Calculated properties

PBEsol predicts that Cs2V2TeSSe4 (P1) has a bulk elastic modulus of 15 GPa.
HSE06 predicts that Al$_4$N$_3$Sb (P2$_1$, #4) has a calculated energy gap of 2.4 eV.
HSE06 predicts that ZnAuAgGeTe4 (I-4) (constrained to the AgAuCdGeTe4 lattice) has a calculated energy gap of 0.3 eV.
MACE-MPA-0 (machine-learned potential) gives As$_3$Bi$_5$SbSe$_3$ (Cm, #8) (remark: doubtful: it relaxed to a cell whose proportions differ from the given one's by over 8%) an isotropic shear modulus μ (Hill approximation) of 10.67 GPa, a Young's modulus (Voigt–Reuss–Hill average) of 29.07 GPa, a highest Γ-point phonon frequency of the simulation cell of 150.1 cm⁻¹, a ν$_H$ of 0.362, a longitudinal wave velocity of the polycrystalline aggregate of 2.510 km/s and an aggregate shear-wave velocity V$_S$ of 1.166 km/s.